First-principles data

Calculations on HfNb2Rh6Zn3 in Immm with WC (remark: doubtful: it includes the strain energy of another functional's geometry) yield a mixing energy relative to HfRh₂Zn and NbRh₂Zn in the Fm-3m structure of -3.896 meV atom⁻¹.